r2SCAN+rVV10 run on free-standing 6-cation-layer film of hexagonal P-3m1 La2O3 with (0001) faces, indices on the 3.9×3.9×6.1 Å cell, (2×2) cell, no passivation, 2 Sr_La and 1 V_O per 53 Å² supercell, dopants in the top cation layer (remark: this method missed its lab check) finished: segregation energy from the film's middle (negative if favorable) = -0.210 eV per Sr
r2SCAN+rVV10 run on slab model of the orthorhombic Pca21 ZrO2 (010) surface (free-standing, 6 cation layers), c as the polar axis, adsorbate-free 2×1 supercell of area 54 Å² containing 1 Sr_Zr and 1 V_O, dopants in the first cation layer from the surface (remark: this method missed its lab check; includes a rearrangement of a face with the dopants in the middle) finished: segregation energy from the film's middle (negative if favorable) = -0.995 eV per Sr